With rev-vdW-DF2, we obtain for NH3 on the bare tungsten (110) surface (coverage 0.88 × 10¹⁴ cm⁻², molecular state) a d_min(N_ads-W_surf) of 2.28 Å.